DFT results

With r²SCAN, we obtain for In5Ga5Bi (P-6m2) an occupied Ga 4p band centre relative to E_F of -4.02 eV, a bismuth 6s occupation number per atom of 1.8, an occupied Bi 6s band centre relative to E_F of -10.72 eV, a bismuth 6p occupation number per atom of 3.1 and an occupied Bi 6p band centre relative to E_F of -2.55 eV.
With r²SCAN, we obtain for TiMnP (Pnma) an average spin moment m_s per Mn site including the moments it induces of 2.02 μB.
With HSE, we obtain for KAgMnCl4 (P21/m) a theoretical E_g^dir of 4.46 eV.
Calculations on bismuth scandate (Pcca) with r2SCAN shifted to the HSE06 gap yield a n (E ∥ a, λ = 589 nm) of 2.27, a refractive index along the b axis at 589 nm of 2.23 and a refractive index n_c at 589 nm of 2.17.
Calculations on HfZrMoPd (F-43m) with r²SCAN yield a spectral position of the reflectivity minimum of 410 nm and a R_min at the reflectivity dip of 44 %.
With r²SCAN, we obtain for Y3FeAg (P21/m) an yttrium 4d occupation number per atom of 2.1, an occupied Y 4d band centre relative to E_F of -1.41 eV, an iron 3d occupation number per atom of 6.8, an occupied Fe 3d band centre relative to E_F of -2.37 eV, a silver 4d occupation number per atom of 9.7 and an occupied Ag 4d band centre relative to E_F of -5.32 eV.
With r2SCAN+SOC, we obtain for BaMg3(CO3)4 (R32) a spin splitting ΔE_VB of 0.00 meV and a SOC-induced conduction-band spin splitting of 0.00 meV.
Calculations on Na6PbBr8 (Fm-3m) with r2SCAN+rVV10 yield a formation energy from the elements of -1.6 eV atom⁻¹.
Calculations on Eu2RhH7 (C2/c) with r²SCAN yield a rhodium site moment of 0.06 μB.
With r2SCAN+U, we obtain for NaMo2O2(PO4)(P2O7) (P-1) an electron DOS effective mass of 14 mₑ, a CB effective density of states at 300 K of 1.3e+21 cm^-3, a splitting between the lowest CB and the next like-spin CB of 0.02 eV, a m_h of 12 mₑ, a m_h* (DOS) of 9.9 mₑ and a valence-band effective DOS at 300 K of 7.8e+20 cm^-3.
Calculations on Mg2Al2Se3S2 (P-3m1) with r2SCAN+rVV10 yield an electron effective mass in the ab plane of 0.31 mₑ and an electron m* (∥ c) of 1.1 mₑ.
With r²SCAN, we obtain for Na3Ag3HgCl8 (R-3m) an electron effective mass of 0.60 mₑ.